Calculated properties

AlSCl, neutral Cl-on-S antisite defect in a sheet, 36 atoms/cell by HSE06 hybrid DFT (remark: doubtful: the step to a band edge, which was taken from another method's bands, may not hold here) → VBM depth below vacuum 4.23 eV
HfNbSn2S8 [Pm] by r2SCAN+SOC (remark: doubtful: it includes the strain energy of another functional's geometry) → ΔH_f -0.96 eV/atom
Ta₂Nb₅ [I4/mmm, tetragonal], (1 1 0) face, 4.6 Å thick by N12 (remark: doubtful: it includes the strain energy of another functional's geometry) → surface energy γ 2.49 J m⁻²
Ti₂Rh [Cmcm, orthorhombic], (0 0 1) face, 6.5 Å thick by r2SCAN meta-GGA → average nearest-neighbour interatomic distance 2.588 angstrom, height difference between the highest and lowest nuclei in the film 4.553 angstrom, shortest interatomic distance d_min 2.526 angstrom
Sr₈SnPbO₁₂ [R3̄, rhombohedral] by MACE-MPA-0 (machine-learned potential) → V/N 16.3 Å^3/atom
Y₄N₃ [I4/mmm, tetragonal] by DFT (PBEsol) (remark: doubtful: it relaxed to a cell whose proportions differ from the given one's by over 8%) → V/N 16.5 Å^3/atom
LaCr₆S₈ [R3̄, rhombohedral], Se incorporated on the S sublattice (3-fold site), substitution level 1/16 by r2SCAN meta-GGA → unit cell dimension a 8.800 angstrom, c-axis length 11.17 angstrom, ⟨d_NN⟩ (dopant site, 3-fold coordination) 2.344 angstrom, atomic volume change ΔΩ/Ω_0 1.024 %
Sr₂LuBiO₆ [P2₁/c, monoclinic], (0 1 0) face, 5.9 Å thick by r2SCAN+D4 → VBM depth below vacuum 5.02 eV